Calculated properties

* hafnium monosilicide (Cmcm): PBEsol transverse sound velocity vt of the polycrystalline aggregate 3.091 km s⁻¹, elastic-constant Debye temperature TD 400.0 K
* MgAl2Ge2 (P-3m1): r2SCAN+rVV10 volume 19 Å³/atom
* ScGaAl2N4 (P3m1): LDA direction-averaged hole mass mh (harmonic mean) 0.841 m₀, shear modulus (VRH average) 81.47 GPa, Young's modulus (Voigt–Reuss–Hill average) 213.8 GPa, C11 325.3 GPa, C12 127.5 GPa
* B4PAsSb2 (Pmm2), at 4 GPa: PET-MAD-S 1.6 (machine-learned potential) minimum optical phonon frequency ω_min at the Γ point (imaginary modes negative) 113.3 cm-1